Calculated properties

Task: estimate the DD-PBE0 on HSE06 geometries result for the (O(N)–Mn(Ga)) defect complex in wurtzite gallium mononitride (P63mc, No. 186) (charge 0, spin 5/2, about Cs symmetry, nucleus: Ga with 4 N at 1.90 to 1.96 Å, 3.19 Å from the atom with the most spin, mean of 2 alike).
Answer: nuclear quadrupole coupling constant (NQCC) of gallium-69 -11.2 MHz and Voronoi spin population of the atom 0.011 electrons

Task: estimate the r2SCAN on HSE06 geometries result for the (H(i)–Ti(Ga)) defect complex in monoclinic gallium sesquioxide (charge +1, spin 1/2, on the Ga site with 6 O at a mean 2.00 Å, about C1 symmetry, nucleus: Ga with 4 O at 1.83 to 1.86 Å, 3.33 Å from the atom with the most spin) (remark: the sign means little, as η is near 1).
Answer: nuclear quadrupole coupling constant (NQCC) of gallium-69 -14.4 MHz